DFT results

HISS gives an Se-for-N substitution at a dangling-bond N back-bonded to two Si, near the Si₃N₄/GaN interface on the polar faces (amorphous Si₃N₄ on GaN(0001) (Ga face), interface no. 1, 5.4 Å from the interface into the Si₃N₄) (remark: one site in one model; not checked against measurements) a passivation reaction energy (negative if exothermic) exchanging atoms with trigonal Se and N2 molecules (Fermi level at mid-gap of GaN) of 0.30 eV.